First-principles data

With DFT-r2SCAN, we obtain for a Zn atom (bonded to 4 O; to 5 O without the defect; 2.98 Å from the defect) at interstitial H (charge +1; as a hydroxyl; nearest metals Zn at 2.3 Å, In at 2.7 Å, Zn at 2.8 Å, In at 2.9 Å and Zn at 3.0 Å) in a-InZnO (In:Zn = 1:2) (remark: such values missed their lab check; a learned potential made the glass; includes a lasting rearrangement of the glass) a ⁶⁷Zn quadrupolar coupling constant C_Q of 12.9 MHz and an asymmetry parameter η of the electric field gradient tensor of 0.42.
Calculations on a Zn atom (bonded to 4 O; 3.92 Å from the defect) at interstitial H (charge -1; as a hydroxyl; nearest metals Ga at 2.2 Å, Ga at 2.5 Å, Zn at 2.6 Å, Zn at 2.6 Å and Zn at 2.9 Å) in amorphous Ga-Zn oxide (Ga:Zn = 1:5) with DFT-r2SCAN (remark: such values missed their lab check; a learned potential made the glass; it may ionize in a larger cell; metals trap two of the electrons, and in HSE06 such forms are almost never as stable as charge +1) yield a ⁶⁷Zn quadrupolar coupling constant C_Q of 22.6 MHz and an asymmetry parameter η of the electric field gradient tensor of 0.46.
Calculations on a Zn atom (bonded to 4 O; 3.88 Å from the defect) at interstitial H (charge -1; as H on metal; nearest metals Zn at 1.7 Å, In at 2.0 Å, Zn at 2.8 Å, In at 3.3 Å and Zn at 3.4 Å) in amorphous In-Ga-Zn-O (In:Ga:Zn = 1:1:4) with HSE06 on r²SCAN geometries (remark: such values missed their lab check; a learned potential made the glass; usually not the lowest form at this charge) yield a ⁶⁷Zn quadrupolar coupling constant C_Q of -29.7 MHz.
With HSE06 on r²SCAN geometries, we obtain for a Zn atom (with a share of the trapped electrons; neighbours O at 2.04, 2.05 and 2.29 Å; nearest metal Ga at 2.54 Å; 1.56 Å from the defect) at an O vacancy with one H 2.5 Å away (charge -1; as H on metal; the missing O was bonded to 2 Ga and 1 Zn; the metals nearest to the vacant site are Ga at 1.4 Å, Zn at 1.6 Å, Ga at 2.9 Å, Ga at 3.4 Å and Zn at 3.4 Å) in amorphous In-Ga-Zn-O (In:Ga:Zn = 2:3:1) (remark: such values missed their lab check; a learned potential made the glass; metals trap two of the electrons, and in HSE06 such forms are almost never as stable as charge +1) a ⁶⁷Zn quadrupolar coupling constant C_Q of 23.5 MHz and an asymmetry parameter η of the electric field gradient tensor of 0.40.